At the r²SCAN level, NbVInC (space group P-3m1) shows an enthalpy of formation of -0.49 eV/atom.
At the PBEsol level, LaAuSn (space group P63/mmc) shows an enthalpy of formation of -0.86 eV/atom.
At the MACE-MPA-0 (machine-learned potential) level, AgZnAsS4 (space group I-4) shows an enthalpy of formation of -0.23 eV/atom.
At the HSE06 level, Au2ZnGeTe4 (space group I-42m) shows an enthalpy of formation of -0.19 eV/atom.
At the optPBE-vdW level, TiV3Mo2C3 (space group P3m1) shows an enthalpy of formation of -0.44 eV/atom.
At the PET-OMAD-S (machine-learned potential) level, Y4InGa3Se2 (space group Pm) shows an enthalpy of formation of -1.15 eV/atom.
According to PBEsol, Sc2SnTe4 (space group Cmmm) has an enthalpy of formation of -0.85 eV/atom.
At the SOGGA level, Ag2HgSnSe2Te2 (space group Fmm2) shows an enthalpy of formation of -0.12 eV/atom.
At the r²SCAN level, BaIrZn3 (space group I4mm) shows an enthalpy of formation of -0.22 eV/atom.
According to PBEsol, Li2Mg2SbBi (space group P4mm) has an enthalpy of formation of -0.44 eV/atom.
At the LDA level, MoO3 (space group Pbcm) (remark: doubtful: it includes the strain energy of another functional's geometry) shows an enthalpy of formation of -2.30 eV/atom. In experiments on MoO3 (molybdite, Pnma), the formation enthalpy is -745.2 kJ/mol, or -1.931 eV/atom (298 K).
At the LDA level, CuZn3Te4 (space group P-43m) (remark: doubtful: it includes the strain energy of another functional's geometry) shows an enthalpy of formation of -0.27 eV/atom.